Calculated properties

Within r2SCAN+rVV10, tetragonal Y4As3Se (I4/mmm) is found to have a D_calc of 5.66 g cm⁻³, a decomposition energy ΔEd (compound minus competing phases) of 1 meV/atom, an energy of cohesion of 5.60 eV per atom and a density of states at the Fermi level of 0.21 per eV per atom. The (101) surface of ErMnSi (Pnma) was studied in r²SCAN (remark: on (101), O next to Er, H to Er and Mn), where its r2SCAN H2O* dissociation barrier equals 0.25 eV and its DFT-r2SCAN transition-state energy for bond cleavage in H2O equals -0.777 eV.